DFT results

When ZrN (P6<sub>3</sub>/mmc, #194) (uniaxial strain ∥ [0001]: +1%, transverse dimensions constant) is calculated with DFT (r2SCAN) (remark: doubtful), the average Fermi velocity is 4.614 10⁵ m/s.
We ran LAK on SnTe (R-3m, #166) (lattice parameters set to GeTe values) and found that its average Fermi velocity is 6.936 10⁵ m/s.
When ZrHfN<sub>2</sub> (P-6m2, #187) is calculated with PW91 (remark: doubtful), the average Fermi velocity is 4.619 10⁵ m/s.
When SnBiF (P3m1) is calculated with optB88-vdW (remark: doubtful), the average Fermi velocity is 5.625 10⁵ m/s.
We ran DFT (PBEsol) on PbNa (P4/mmm, #123) (remark: doubtful) and found that its average Fermi velocity is 10.51 10⁵ m/s.
We ran optB88-vdW on L12 TiPt3 (Pm-3m) and found that its average Fermi velocity is 2.510 10⁵ m/s, its polycrystalline shear modulus in the Voigt-Reuss-Hill approximation is 106.7 GPa, its VRH Young's modulus is 278.4 GPa, its single-crystal elastic constant C11 is 336.8 GPa, its single-crystal elastic constant C12 is 187.3 GPa and its single-crystal elastic constant C44 is 135.5 GPa.
We ran DFT (r2SCAN) on AlTi (P4/nmm, #129) (uniaxial strain ∥ [100]: -1.5%, transverse dimensions constant) (remark: doubtful) and found that its average Fermi velocity is 2.631 10⁵ m/s.
When hcp La (P6<sub>3</sub>/mmc, #194) is calculated with r2SCAN+rVV10 (remark: doubtful), the average Fermi velocity is 3.140 10⁵ m/s.
We ran DFT (PBE) on AuCu3-type YIn3 (Pm-3m) (remark: doubtful) and found that its average Fermi velocity is 6.723 10⁵ m/s.
When Sn<sub>3</sub>Sb (Pm, #6) (lattice parameters set to Bi<sub>3</sub>Sb values) is calculated with DFT-LDA (remark: doubtful), the average Fermi velocity is 7.230 10⁵ m/s.
When Mo<sub>2</sub>Nb (P-3m1, #164) (+1.2% isotropic strain within the (0001) plane) is calculated with DFT (PBEsol) (remark: doubtful), the average Fermi velocity is 7.473 10⁵ m/s and the total energy per atom referenced to zero strain is 5.066 meV per atom.
When AuAgAl (R3m) is calculated with DFT (r2SCAN) (remark: doubtful), the average Fermi velocity is 10.10 10⁵ m/s.
When PtMo<sub>3</sub> (Pm-3m, #221) is calculated with DFT (PBEsol) (remark: doubtful), the average Fermi velocity is 6.034 10⁵ m/s.
When simple cubic Si is calculated with PBE+D3 (remark: doubtful), the average Fermi velocity is 13.34 10⁵ m/s.
When Bi<sub>2</sub>AlTl (P4/mmm, #123) is calculated with DFT-LDA (remark: doubtful), the average Fermi velocity is 6.120 10⁵ m/s.
We ran DFT (PBE) on L12 ZnPt<sub>3</sub> (remark: doubtful) and found that its average Fermi velocity is 4.082 10⁵ m/s.